First-principles data

Li2BiNbO6 (R-3) by hybrid DFT (HSE06) -> calculated band gap 2.8 eV
Hf2TiC2N (#107), uniaxial strain ∥ [110]: -4.5% by DFT-PBE -> calculated band gap 0.0 eV
VTaSi2 (Cmmm), on the lattice of HfTaSi2 by DFT-PBEsol -> calculated band gap 0.0 eV
YSeH (#187) by HSE06@PBE -> calculated band gap 2.3 eV
Zn2CdMgS4 (#156), uniaxial strain ∥ [11-20]: +0.75% by PBE+D3(BJ) -> calculated band gap 1.8 eV
epsilon-Bi2O3 (Pccn) by HSE06@PBE -> calculated band gap 3.3 eV; vs lab value: Bi2O3 (α, monoclinic, P21/c): band gap 2.8 eV
Mn4SiGe3 (#146), (11-20) plane strained biaxially by -1.5% by DFT-PBE -> calculated band gap 0.0 eV
Ga2O3 (#148) by PBE0@PBE -> calculated band gap 4.8 eV; vs lab value: Ga2O3 (C2/m): band gap 4.9 eV (bulk)
ScMoGa2 (Pmm2), +2% biaxial strain in the (001) plane, other dimensions held by SCAN -> calculated band gap 0.0 eV
AlTe, freestanding sheet by DFT (r2SCAN) -> calculated band gap 1.8 eV
FeNaAs (#129), +2% uniaxial deformation along [001], cell otherwise fixed by revPBE (remark: doubtful) -> calculated band gap 0.0 eV
NbTaAg2O6 (#146) by DFT-PBE -> calculated band gap 2.0 eV
GeCl2, freestanding sheet by revPBE -> calculated band gap 2.7 eV
Zr2CN (R-3m) by SCAN -> calculated band gap 0.0 eV
Hf3GeO8 (P-4m2) by r2SCAN0 -> calculated band gap 3.7 eV
Al2S3 (R-3c), -1.5% biaxial strain in the (0001) plane by DFT-PBEsol -> calculated band gap 2.3 eV; vs lab value: unstrained Al2S3 (α, P61): band gap 4.1 eV (300 K)